Simulation summary

Within PET-OMat-S (machine-learned potential), tetragonal CaMgAu₂ in P4/mmm, no. 123 is found to have an E_form of -0.7 eV atom⁻¹.